Calculated properties

Compound & Symmetry & System & Method & Remark & Result \\
\hline
SrPb3 & Pm-3m & -2% biaxial strain in the (001) plane & PBEsol & doubtful & average DOS within approximately ±0.2 eV of the Fermi level 0.418 states/eV per atom; avg. Fermi velocity v$_{F}$ 4.902 10⁵ m/s; E$_{strain}$ 4.498 meV atom⁻¹ \\
CoPd3B2 & Fmm2 & - & PBEsol & - & average DOS within approximately ±0.2 eV of the Fermi level 0.629 states/eV per atom; spin polarisation in the vicinity of the Fermi level -30.74 %; maximum spin magnetic moment on a single atom 1.161 μB \\
CuGaS2 & P3m1 & - & LDA & - & average DOS within approximately ±0.2 eV of the Fermi level 0.104 states/eV per atom \\
BaIn$_{4}$Si$_{3}$ (barium indium silicide) & P4/mmm & uniaxial [100] strain of +2.4% & revTPSS & - & average DOS within approximately ±0.2 eV of the Fermi level 0.488 states/eV per atom \\
beta-Sn & I4$_{1}$/amd & biaxial ε$_{∥}$ = -3%, (001) plane & PBE+SOC & - & average DOS within approximately ±0.2 eV of the Fermi level 0.463 states/eV per atom; avg. Fermi velocity v$_{F}$ 12.24 10⁵ m/s \\
GaAl$_{2}$ intermetallic & C2/c & - & r²SCAN+D3(BJ) & - & average DOS within approximately ±0.2 eV of the Fermi level 0.358 states/eV per atom \\
TaW & Cmmm & -1.2% biaxial strain in the (100) plane & PBE & - & average DOS within approximately ±0.2 eV of the Fermi level 0.722 states/eV per atom; avg. Fermi velocity v$_{F}$ 6.447 10⁵ m/s; E$_{strain}$ 5.064 meV atom⁻¹; average in-plane stress (σ$_{xx}$ + σ$_{yy}$)/2 (tensile > 0) -4.426 GPa \\
Cu$_{3}$ZnO$_{4}$ (copper zinc oxide) & Pm$\bar{3}$m & - & r²SCAN & - & average DOS within approximately ±0.2 eV of the Fermi level 0.567 states/eV per atom \\